Compound & Case & Functional & Remark & log10 of the net turnover frequency in s⁻¹ at 150 °C, neglecting competing reactions & log10 of the net turnover frequency in s⁻¹ at 250 °C, neglecting competing reactions & log10 of the net turnover frequency in s⁻¹ at 350 °C, neglecting competing reactions \\
\hline
amorphous SiO$_{2}$ with 4.1 OH per 100 Å² of surface & reaction [C4H12NSi]* + Ru(chd)(CO)3 → [C4H12NSi]Ru(chd)(CO)2* + CO (Ru(chd)(CO)3 = tricarbonyl(1,3-cyclohexadiene)ruthenium) at a full inhibitor layer of bis(dimethylamino)dimethylsilane (bound by SiMe2(NMe2)2 + H* → SiC4H12N* + C2H7N; 2.1 per nm²), 1.45 nm² cell, gas at 10 Pa & transition-state theory on rev-vdW-DF2//r²SCAN+rVV10 & not checked against measurements; an unconfirmed saddle; one patch of a glass that a learned potential made; the separated products may be too high; the slab has a lower form; with estimated vibrations & -16.1 & -13.1 & -11.0 \\